* monoclinic Al7BN8 (space group Cm), Ag atom occupying an Al lattice site (AgAl), ordered compound, not a random alloy, Wyckoff site 4b, 4 × N at d_avg = 1.90 Å: HSE06 nearest-neighbor Ag-N distance (charge state -1) 2.12 Å, off-center displacement of Ag (charge state -1) 0.25 Å, nearest-neighbor Ag-N distance (charge state -2) 2.18 Å, off-center displacement of Ag (charge state -2) 0.25 Å